DFT results

crystal & space group & method & elastic constant C$_{44}$ [GPa] & highest phonon frequency at q = 0 for the cell used in the calculation [cm⁻¹] & enthalpy of mixing ΔH$_{mix}$ from the P3m1 end members ScInAlN$_3$ and YInAlN$_3$ [meV per atom] & Hill-averaged Poisson ratio & aggregate compressional wave velocity V$_P$ [km s⁻¹] & transverse wave speed c$_T$ in a polycrystalline solid [km s⁻¹] \\
\hline
Al$_4$In$_4$ScY$_3$N$_{12}$ & P3m1 & SevenNet-0+D3(BJ) (machine-learned potential) & 86.65 & 609.5 & 5.628 & 0.319 & 6.646 & 3.426 \\